## In1 Nb4 S8 (No. 194)
r2SCAN results
resistivity times mean free path along worst axis: 54.3 ×10⁻¹⁶ Ω m²

## Ge2 Hf2 Ni4 Sc1 Si2 (No. 71)
r2SCAN results
resistivity times mean free path along worst axis: 31.2 ×10⁻¹⁶ Ω m²

## Fe3 Ga1 (No. 139)
r2SCAN results
resistivity times mean free path along worst axis: 9.58 ×10⁻¹⁶ Ω m²
spin polarisation of current: 74 %

## Eu1 F12 Sb2 (No. 5)
r2SCAN+rVV10 results
resistivity times mean free path along worst axis: 326 ×10⁻¹⁶ Ω m²
spin polarisation of current: -6 %

## Bi2 Cd1 (No. 58)
r2SCAN+rVV10 results
resistivity times mean free path along worst axis: 22.2 ×10⁻¹⁶ Ω m²

## La2 Ni7 P4 (No. 31)
r2SCAN results
resistivity times mean free path along worst axis: 55.1 ×10⁻¹⁶ Ω m²

## LuCoSi (Pnma)
r2SCAN results
resistivity times mean free path along worst axis: 46.3 ×10⁻¹⁶ Ω m²

## Mn1 Nb1 Se4 (No. 10)
r2SCAN+rVV10 results
resistivity times mean free path along worst axis: 124 ×10⁻¹⁶ Ω m²
spin polarisation of current: 72 %